Calculations on α-CuP₂O₄H₄ with SCAN0 yield a calculated gap between filled and empty levels of 6.083 eV and a largest spin moment on one atom of 0.821 μB.